1. rhombohedral HfCu2Au2 [R-3m]: r2SCAN electronic DOS at the Fermi energy 0.45 per eV per atom
2. tetragonal LaPdGaN [P4/nmm]: r2SCAN enthalpy of formation -1.07 eV/atom
3. Hg2CdTe3 [Cc]: r2SCAN+rVV10 ⟨V_Bader⟩(Hg) 29.9 Å³, ⟨V_Bader⟩(Cd) 24.8 Å³, ⟨V_Bader⟩(Te) 41.2 Å³
4. kröhnkite-type Na2Cd(SeO4)2·2H2O: r2SCAN B_0 39 GPa
5. orthorhombic ZrTi2Sb [Cmcm]: r2SCAN ħω_p 3.11 eV, root-mean-square Fermi velocity 3.76 ×10⁵ m/s, ρ_0λ product 20.3 ×10⁻¹⁶ Ω m², min. plasma freq. 1.86 eV, largest principal plasma frequency 3.59 eV, ρλ along the most favorable axis 15.8 ×10⁻¹⁶ Ω m²
6. monoclinic Ba3Er2Cu2PtO10 [C2/m]: r2SCAN closest Cu–O contact distance 1.94 Å, closest Pt–O contact distance 2.01 Å, closest Er–O contact distance 2.23 Å, closest Ba–O contact distance 2.50 Å
7. orthorhombic LaCe2PbSn6 [Cmmm]: r2SCAN ⟨V_Bader⟩(La) 22.8 Å³, ⟨V_Bader⟩(Ce) 23.3 Å³, ⟨V_Bader⟩(Pb) 28.7 Å³, ⟨V_Bader⟩(Sn) 30.9 Å³
8. In3Ga7Sn2 [P2/m]: r2SCAN smallest gallium–gallium separation d_min 2.58 Å, closest In–Ga contact distance 2.80 Å, closest Ga–Sn contact distance 2.83 Å
9. monoclinic BaBi2Ga2O7 [C2]: r2SCAN shifted to the HSE06 gap refractive index n for 589 nm light polarised normal to (001) 1.92, n (E ∥ a, λ = 589 nm) 2.02, refractive index n_b at 589 nm 2.02
10. Na2MgSiSe4 [I-4]: r2SCAN+rVV10 DOS effective mass m_d* of the conduction band 0.26 m0, 300 K effective density of conduction-band states N_C 3.3e+18 cm^-3, energy difference between the first and second conduction bands 0.92 eV, m_h* 2.0 m0, valence-band density-of-states effective mass 5.4 m0, 300 K effective density of valence-band states N_V 3.1e+20 cm^-3
11. tetragonal Sr2SnSb2 [P4/mbm], Sb-121 Mossbauer data: r2SCAN+rVV10 isomer shift at Sb nuclei (InSb standard) -0.59 mm/s, nuclear quadrupole coupling constant of antimony 13.36 mm/s, electric field gradient V_zz at Sb -30.5 ×10²¹ V/m², antimony electric field gradient (EFG) asymmetry parameter 0.64
12. trigonal Cs2Gd2Se3S [P3m1]: r2SCAN+rVV10 enthalpy of formation -2.04 eV/atom
13. monoclinic AsSe2 [C2]: r2SCAN+rVV10 hole effective mass along the b axis 0.32 m0, hole effective mass along the a axis 0.39 m0, effective mass of holes along c* 6.8 m0
14. rhombohedral Pd2PtAg [R-3m]: r2SCAN interband imaginary permittivity ε″ at 0.5 eV 88, interband imaginary permittivity ε″ at 0.75 eV 54, interband imaginary permittivity ε″ at 1 eV 34, interband imaginary permittivity ε″ at 1.25 eV 27, interband imaginary permittivity ε″ at 1.5 eV 24, interband imaginary permittivity ε″ at 2 eV 17
15. rhombohedral Cs3Y3HfS8 [R-3m]: r2SCAN+rVV10 shifted to the HSE06 gap ordinary refractive index at 589 nm 2.34, n (E ∥ c, λ = 589 nm) 2.21
16. Cr2Te2ICl [Pmm2]: r2SCAN+rVV10 ħω_p 1.32 eV, root-mean-square Fermi velocity 3.01 ×10⁵ m/s, ρ_0λ product 101 ×10⁻¹⁶ Ω m², min. plasma freq. 0.32 eV, largest principal plasma frequency 1.78 eV, ρλ along the most favorable axis 47.5 ×10⁻¹⁶ Ω m²
17. CsLu2F7 [Cmmm]: r2SCAN number of electrons in occupied 2p states per F atom 5.6, centroid of the occupied F 2p PDOS (E_VBM = 0) -2.04 eV
18. tetragonal Nb2WMn [P4/mmm]: r2SCAN hyperbolic bandwidth 0.00 eV, mean imaginary part of the interband dielectric function from 800 to 2500 nm 54
19. monoclinic C11H18O3S2 [P21]: r2SCAN+rVV10 ⟨V_Bader⟩(C) 7.7 Å³, ⟨V_Bader⟩(H) 6.5 Å³, ⟨V_Bader⟩(O) 14.1 Å³, ⟨V_Bader⟩(S) 25.8 Å³
20. triclinic Ca5Y7Al16Cr2Si2O48 [P1]: r2SCAN+U DOS effective mass m_d* of the conduction band 10 m0, 300 K effective density of conduction-band states N_C 8.4e+20 cm^-3, CB1–CB2 separation within the CBM spin channel 0.07 eV, energy distance to the bottom of the conduction band of opposite spin 1.32 eV, m_h* 16 m0, valence-band density-of-states effective mass 6.3 m0
21. monoclinic Na2Rh2ZrO6 [C2/m]: r2SCAN conduction-band effective mass along b 1.6 m0, effective mass of electrons at an angle of 13° to [10−1] 1.6 m0, effective mass of electrons at an angle of 6° to [101] 4.8 m0
22. tetragonal MoPt4 [I4/m]: r2SCAN mean atomic volume 15.2 Å³/atom
23. orthorhombic C12H10Br2CdN4S4 [P21212]: r2SCAN+rVV10 energy separation between the two highest valence bands 0.00 eV
24. orthorhombic Y4GaSe3 [Cmmm]: r2SCAN mean imaginary part of the interband dielectric function from 800 to 2500 nm 14
25. triclinic C16H17N3O4 [P-1]: r2SCAN+rVV10 closest H–O contact distance 0.99 Å, closest H–N contact distance 1.04 Å, closest C–H contact distance 1.08 Å, closest C–O contact distance 1.23 Å, closest O–N contact distance 1.23 Å, closest C–N contact distance 1.29 Å
26. tetragonal La2MgRh3P4 [P-4m2]: r2SCAN number of electrons in occupied 5d states per La atom 2.3, band center ε_5d − E_F of occupied La states -3.07 eV, number of electrons in occupied 4f states per La atom 0.2, band center ε_4f − E_F of occupied La states -1.97 eV, number of electrons in occupied 4d states per Rh atom 8.3, band center ε_4d − E_F of occupied Rh states -3.02 eV
27. monoclinic C4H8K2N4NiO10 [P21/c]: r2SCAN+U+rVV10 shifted to the HSE06 gap refractive index at 589 nm nearly parallel to a* 1.57, 589 nm refractive index for polarization 8° off the c-axis 1.78, refractive index n_b at 589 nm 1.92
28. monoclinic MnInTiSe3 [P21/m]: r2SCAN B_0 30 GPa
29. tetragonal HfFe2P2 [I4/mmm]: r2SCAN N(E_F) with SOC 0.39 per eV per atom, atomisation energy per atom including spin-orbit effects 5.12 eV/atom
30. Ca3Rh2Bi4 [C2/m]: r2SCAN+rVV10 unscreened Drude ħω_p 2.59 eV, minimum Drude plasma frequency over polarization directions 1.67 eV, energy of the lowest plasmon mode 13.58 eV, solar absorptance α_s (opaque) 49 %, T_lum (film thickness 10 nm) 35 %, hyperbolic bandwidth 0.00 eV
31. Cu2Al3 [R-3m]: r2SCAN closest Cu–Al contact distance 2.56 Å
32. orthorhombic LiCuPtO4 [Imma]: r2SCAN atomisation energy per atom including spin-orbit effects 4.19 eV/atom